compound, system, method, remark, C_Q(⁷¹Ga) [MHz]
InGaZnO4 (amorphous), "Ga atom (bonded to 4 O; 3.08 Å from the defect) at an O vacancy holding one H (charge -1; as H on metal; the missing O was bonded to 2 Ga and 1 Zn; nearest metals Ga at 1.9 Å, Zn at 2.1 Å, Ga at 2.7 Å, Ga at 3.1 Å and Zn at 3.4 Å)", LAK on r2SCAN geometries, "such values missed their lab check; a learned potential made the glass; it may ionize in a larger cell; metals trap two of the electrons, and in HSE06 such forms are almost never as stable as charge +1", -13.9